Simulation summary

crystal	case	method	remark	Hf-177 isotropic HFCC [MHz]	¹⁷⁷Hf anisotropic hyperfine parameter b (A∥ = a + 2b) [MHz]
m-HfO2	defect pair of the O self-interstitial and Zr substituting for Hf (O_i–Zr_Hf), charge +1, spin 1/2, about C1 symmetry, nucleus: Hf with 7 O at 2.05 to 2.26 Å, 3.22 Å from the atom with the most spin	HSE06 hybrid DFT	this charge is never the stable one; the isotropic part lacks core polarization	-5.48	0.37